DFT results

| Compound | Space group | System | Functional | Remark | Result |
|---|---|---|---|---|---|
| CrGeMnV(110) slab | F-43m | d_slab = 4.1 Å | DFT-r2SCAN | doubtful | WF 4.4 eV |
| α-CuGaO2 | - | Mn_Cu center, 25% Mn-doped | DFT-r2SCAN | - | M_tot per cell 4.032 μB; largest atomic spin magnetic moment 3.603 μB |
| MoN4Ti4(101) slab | I4/m | d_slab = 10.7 Å | r2SCAN+SOC | - | WF 3.0 eV |
| Pd2PtSc5 | Fmmm | neutral Pd_Pt center, 32 atoms/cell | DFT-HSE06 | - | D(E) averaged from about 0.4 eV below to about 0.4 eV above E_F 0.785 states/eV per atom |